[DFT (r2SCAN)] Pd9CuIn2 in P4/mmm: Pd 4d contribution to N(EF) in states per eV per Pd atom = 0.82, Cu 3d contribution to N(EF) in states per eV per Cu atom = 0.27, In 5s contribution to N(EF) in states per eV per In atom = 0.17, In 5p contribution to N(EF) in states per eV per In atom = 0.19
[DFT (r2SCAN)] HfZrCo in Fmmm: density of states at the Fermi energy including spin-orbit interaction = 0.74 per eV per atom, cohesive energy Ec including the spin-orbit interaction = 5.61 eV atom⁻¹